Simulation summary

[WC] monoclinic TiWNi₄ [C2/m, monoclinic], (1 0 0) slab, 15.7 Å film: computed band gap = 0.00 eV